Calculated properties

| Crystal | Symmetry | System | lab value | Functional | Remark | Result |
|---|---|---|---|---|---|---|
| tetragonal SrHfO3 | - | - | - | RPBE | - | mean atomic volume 14 A^3/atom |
| Ag3Cu2Cl5 | C2/m | - | - | PBE+U | doubtful | direction-averaged hole mass mh (harmonic mean) 1.268 m_e |
| AlPS4 | I222 | - | - | r2SCAN+D3(BJ) | - | frequency of the lowest Γ-point optical mode (negative values denote imaginary frequencies) 75.03 1/cm |
| LaNiBN | P4/nmm | (100)-plane biaxial strain: +1.5% | unstrained LaNiBN (P4/nmm): band gap = 0 eV (a metal, no gap) | DFT-PBE | - | theoretical energy band gap 0.0 eV |
| InScO3 | P63/mmc | (0001)-plane biaxial strain: -0.75% | - | DFT-PBEsol | doubtful | direction-averaged hole mass mh (harmonic mean) 0.730 m_e |
| SrZn2Ge2 | I4/mmm | (001)-plane biaxial strain: +1% | - | DFT-r2SCAN | - | perpendicular strain ε⊥ along the (001) normal -0.852 % |
| B2PSb | R3m | under an applied pressure of 8 GPa | - | DFT (LDA) | - | mean atomic volume 14 A^3/atom |
| Pb4TeSe3 | Pm-3m | - | - | DFT-PBE | - | frequency of the lowest Γ-point optical mode (negative values denote imaginary frequencies) -28.37 1/cm |